Simulation summary

Formula  Method  Remark  Electron barrier height [eV]  Hole barrier height [eV]
4H-SiC(000-1) covered by Yb  r2SCAN with HSE06 band edges  this method failed its lab check  2.17  0.96